First-principles data

cubic rubidium borohydride [F-43m, No. 216]; DFT (r2SCAN); formation energy -0.5 eV atom⁻¹ [measured: RbBH4 (face-centred cubic, Fm-3m): formation enthalpy -59 kcal/mol (298 K)]